With r2SCAN+rVV10, we obtain for Au_3/NiAl(110) (clean surface) (lowest heaped or upright form) a shortest Au-Au distance within the cluster of 2.62 Å, a shortest distance to a surface Ni atom of 2.54 Å, a net Bader charge on the cluster of -1.58 e, a net Hirshfeld spin moment on the cluster of 0.0 μB and an adhesion energy against the free cluster frozen in this shape (positive if bound) of 6.60 eV.